non-crystalline TiO2 with 4.1 OH groups per square nanometre and Ru(EtCp) grafted onto O by reaction of 1,1′-diethylruthenocene with a surface O-H group (EtCpH eliminated), reaction Ru(EtCp)* + H2 → RuH* + EtCpH, surface cell area 1.46 nm²; rev-vdW-DF2//r2SCAN+rVV10 (remark: not checked against measurements; a lower path may exist; includes a rearrangement of the surface; one patch of a glass that a learned potential made; the adsorbed molecule has a nearly broken bond; the saddle may be that of another motion); ETS − EIS, with the adsorbed state as initial state (IS) 3.87 eV
isolated neutral N–Ni diatomic system, b = 0 trajectory on the lowest electronic state found, as a function of relative translational energy; scalar-relativistic CCSD(T) (remark: not checked against measurements); minimum internuclear distance at a collision energy of 1 eV 1.286 Å; minimum internuclear distance at a collision energy of 3 eV 1.220 Å; minimum internuclear distance at a collision energy of 10 eV 1.090 Å; minimum internuclear distance at a collision energy of 30 eV 0.919 Å; minimum internuclear distance at a collision energy of 100 eV 0.709 Å; minimum internuclear distance at a collision energy of 300 eV 0.538 Å
the reaction AlFI3* → AlI3* + F* on Al/Ir-terminated IrAl(110); harmonic transition-state theory on optB88-vdW//rev-vdW-DF2 (remark: the same calculation in rev-vdW-DF2 missed its lab check on barriers; a bond is so stretched that an adsorbate may be little more than its pieces; the barrier may be far too high, as the path may not begin at the reactant's lowest pose; only an estimate, as no saddle converged); base-10 logarithm of the forward reaction rate constant in s⁻¹ at 200 °C -5.2; base-10 logarithm of the forward reaction rate constant in s⁻¹ at 300 °C -2.1; base-10 logarithm of the forward reaction rate constant in s⁻¹ at 400 °C 0.1
cubic Cu [Fm-3m, no. 225], cleavage along a (111) plane doped with Te at Cu sites, Γ_Te = 4.52 nm⁻² (1 per 4 primitive 2D cells), cell charge q = 0, cut between atomic planes spaced by 2.06 Å, post-cleavage state with Te on the geometry-optimized surface; r2SCAN; Te Bader charge -0.26 e; shortest Te-Cu interatomic distance 2.743 Å; z(Te) − z(topmost host atom) 1.07 Å
amorphous Si3N4 with 4.3 NH2 and 4.3 NH per nm², reaction N-H* + Mo(NtBu)2(NMe2)2 → N-Mo(NtBu)(NHtBu)(NMe2)2* (Mo(NtBu)2(NMe2)2 = bis(tert-butylimido)bis(dimethylamido)molybdenum), 2.33 nm² cell; optB88-vdW//r2SCAN+rVV10 (remark: r2SCAN+rVV10 missed its lab check on barriers; a lower path may exist; its edge-sharing tetrahedra may be unusually reactive; one patch of a glass that a learned potential made; the slab has a lower form); ETS − EIS, with the adsorbed state as initial state (IS) 1.45 eV; transition-state energy relative to the separated reactants 0.15 eV
Co_2 adsorbed on a 2D h-BN monolayer, unreacted on the surface; PBEsol (remark: the same calculation in r2SCAN+rVV10 missed its lab check); energy of the heaped or upright form less the flat-lying form -0.29 eV
bixbyite In2O3 [Ia-3, no. 206], Br-for-O substitution (Br_O); r2SCAN with HSE06 band edges + a hydrogenic model with r2SCAN's band mass (remark: the host's gap may be too narrow; this method missed its lab check); ε(+1/0) − Ev 2.58 eV; Ec − ε(+1/0) 0.03 eV
the reaction H2* → 2 H* on Ir(111); harmonic transition-state theory on optB88-vdW//rev-vdW-DF2 (remark: the same calculation in rev-vdW-DF2 missed its lab check on barriers; a stray imaginary mode, so a lower structure may lie near; the saddle is mainly another motion than the bond's breaking); base-10 logarithm of the forward reaction rate constant in s⁻¹ at 200 °C 10.6; base-10 logarithm of the forward reaction rate constant in s⁻¹ at 300 °C 10.7; base-10 logarithm of the forward reaction rate constant in s⁻¹ at 400 °C 10.8; log10 kb (s⁻¹ per site, unit coverages) at 300 °C 6.5; log10 γ at 300 °C, γ = reaction probability per gas-surface collision -0.4
V_O–2H complex near the interface of a-HfO2 on a-InGaZn4O7, 0.9 Å from interface 2 on the amorphous InGaZn4O7 side; TASK (remark: one site in one model; one charge is only metastable; the glass itself may hold the carrier; includes a wider rearrangement of the stack; the same calculation in HSE06 missed its lab check); (+2/0) charge transition level above the a-InGaZn4O7 VBM 3.00 eV
N-site-doped GaN (P63mc, [Si]/([Si]+[N]) = 2.78%, N_Si = 1.2×10²¹ cm⁻³), periodic charge-neutral doping, pristine r2SCAN lattice constants, SOC not included; HSE06 on r2SCAN geometries (remark: not checked against measurements; the valence band edge is ill-defined); theoretical mean energy of the second-lowest minority-spin impurity band in the gap (above the valence band edge) 1.23 eV; theoretical bottom of the second-lowest minority-spin impurity band in the gap (above the valence band edge) 1.01 eV; theoretical top of the second-lowest minority-spin impurity band in the gap (above the valence band edge) 1.90 eV; filling of the second-lowest minority-spin impurity band in the gap 75 %; share on Si of the second-lowest minority-spin impurity band in the gap 25 %; weight of the second-lowest minority-spin in-gap impurity band on the atoms neighboring Si 33 %
wurtzite-type GaN with lithium substituted on 12.5% and niobium on 12.5% of the cation sites, zero stress, single Ga36Li6Nb6N48 SQS, monodomain state; r2SCAN+rVV10 (remark: this method missed its lab check; the gap is narrow, which makes responses unsure; functionals disagree widely); d33 0.8 pm/V; effective piezoelectric coefficient d33,f of a clamped film along c -0.44 pm/V
freestanding Hf0.5Zr0.5O2 membrane with (011) faces and 8 cation layers, derived from the polar oIII polymorph (Pca2_1), polar axis c, Hf and Zr in alternate planes, in-plane lattice relaxed, with areas as cut, with 1 × (OH⁻ added on the positive face and H⁺ added on the negative face) per 37 Å² cell; PBEsol on r2SCAN+rVV10 geometries (remark: not checked against measurements); surface energy (mean of both faces, relative to the crystal and free H2O at 0 K) 1.05 J/m^2; energy measured from the monoclinic (P21/c) bulk and a reservoir of free H2O at 0 K 361.2 meV per cation; E(parent bulk) − E(monoclinic P21/c bulk) 55.2 meV per cation
polar orthorhombic (Pca21) Hf0.5Zr0.5O2 with La on 12.5% of the cation sites and compensating vacancies on 3.12% of the O sites, stress-free, one quasi-random Hf14Zr14La4O62 cell, uniform polarization reversal with oxygen crossing the cation planes, through Pbcm; PBEsol (remark: not checked against measurements; includes an atom's hop to another site); polarisation switching barrier 168.8 meV per formula unit; energy of the polarization-reversed state with respect to the starting state, for a fixed dopant arrangement 47.6 meV per formula unit; spontaneous polarisation along c, taken as half the switched charge 73.7 μC cm⁻²
HfO2(-111) (monoclinic, fluorinated, 18.3 F/nm²), one impact of a neutral 15 eV Ar atom, incident along the normal, aimed at a point 0.1 Å from the middle of the widest gap between the top atoms, on a line that passes 1.73 Å from F 1.0 Å above the top and 1.85 Å from F 0.3 Å above the top, slab at 0 K; r2SCAN molecular dynamics (remark: not checked against measurements; one trajectory, not a mean); number of the slab's bonds left broken (between the atoms that remain, after relaxing) 1; number of new bonds in the slab (between the atoms that remain, after relaxing) 0.00
amorphous SiO2 with 2.1 OSiMe3 and 2.1 OH per nm², with adsorbed SiH4, molecular adsorbate, areal density 0.69 nm⁻²; RPBE-D3//r2SCAN+rVV10 (remark: not checked against measurements; distant slab atoms move, so it may depend on the cell's size; one small patch, and a learned potential made the glass; the surface is metastable, as it has a lower form); ΔE_ads (negative means binding) -0.25 eV
bilayer of α-In2Se3-type Ga2Se3 (fourfold side down) on α-In2Se3-type Ga2Se3 (fourfold side up) with its upper layer shifted 5/6 of the cell's long diagonal from AcBbA AcCbA stacking, sites lettered from the bottom, anions in capitals, AcBbA BaAcB is at 1/3; r2SCAN+rVV10 (remark: not checked against measurements); energy relative to AcBbA BaAcB stacking 39.72 meV per unit cell; interlayer spacing d (between the facing atomic planes) 3.568 Å
gaseous Hf(OSiH2OSiH2OCH3)(CH3O)2Cp; ωB97X-D3(BJ); molecular dipole moment 2.10 D
wurtzite-type AlN with magnesium substituted on 16.7% and hafnium on 16.7% of the cation sites, (0001)-oriented film at +3% biaxial strain, single Al32Mg8Hf8N48 special quasirandom structure; r2SCAN+rVV10; effective number of nearest neighbors of Al 3.9; average first-shell bond length of Al 1.922 Å; effective number of nearest neighbors of Mg 4.0; average first-shell bond length of Mg 2.092 Å; effective number of nearest neighbors of Hf 4.1; average first-shell bond length of Hf 2.071 Å
interstitial Zn solute atom in hydrogenated amorphous silicon carbonitride SiCN:H (21% H), charge: 0, configurational average over supercells; r2SCAN (remark: the glass is a bond-switching model; an electronic state is unsure); Bader atomic charge of Zn at the TS of the hop 0.50 e; total magnetic moment at the transition state of migration 0 μ_B; distance between Zn and the closest neighboring atom in the activated state of migration 2.00 Å; transition-state strain energy of the glass matrix for migration 2.42 eV
rhombohedral AlF3, Cu-for-Al substitution (Cu_Al); r2SCAN (remark: the spin is unsure); number of unpaired electrons (q = 0) 2; number of unpaired electrons (q = -1) 1; number of unpaired electrons (q = -2) 0.0; Cu site-projected magnetic moment inside the PAW augmentation sphere, defect charge 0 1.22 μ_B; Cu site-projected magnetic moment inside the PAW augmentation sphere, defect charge -1 0.84 μ_B
aqueous reaction Sn(OH)3-OSi(OH)3 + H3PO4 (Sn–O cleavage, Sn silicate cluster model), 3 additional explicit H₂O, etchant at 1 mol L⁻¹, path starting with binding of the new group at the metal center; PBE0-D3(BJ)/SMD//B3LYP-D4 (remark: this method missed its lab check; the change with temperature is unreliable; the vibrations don't confirm a saddle; the metal has fewer neighbors than in many solids, so may react far more easily than its film; the metal may hold too few waters; ωB97M-V's barriers on metals are below measured ones; forms with a further bridge, which can be much lower, were left out); log10 of the pseudo-first-order Eyring rate constant per bond in s⁻¹ at 80 °C and 1 mol/L etchant 5.8; log10 of the pseudo-first-order Eyring rate constant per bond in s⁻¹ at 160 °C and 1 mol/L etchant 7.3
the gas-phase dissociative electron attachment e⁻ + MoSF3 → MoSF2 + F⁻; ωB97M-V//ωB97X-D3(BJ) (remark: not checked against measurements); 0 K thermochemical limit for the reaction 1.23 eV
ZrO2, tetragonal, S.G. P42/nmc, cation sites 6.25% Y and 6.25% Ta, εxx = εyy = -2% referred to the polar phase's (001) plane, this phase's own lowest-energy orientation, one SQS realization, Zr28Y2Ta2O64; r2SCAN+rVV10; average transverse effective charge Z*T of Y 4.02 e; average transverse effective charge Z*T of Zr 5.45 e; average transverse effective charge Z*T of Ta 6.14 e; average transverse effective charge Z*T of O -2.70 e
LaSn [Cmcm], r2SCAN structure, axes c < a < b; HSE06; a-axis ρ₀λ figure of merit in the constant-mean-free-path approximation 89.0 ×10⁻¹⁶ Ω m²; resistivity–mean free path product for transport along b, constant-λ approximation 40.6 ×10⁻¹⁶ Ω m²; c-axis ρ₀λ figure of merit in the constant-mean-free-path approximation 10.9 ×10⁻¹⁶ Ω m²; resistivity-mean free path product ρλ in the constant-λ approximation (from the orientationally averaged conductivity) 23.4 ×10⁻¹⁶ Ω m²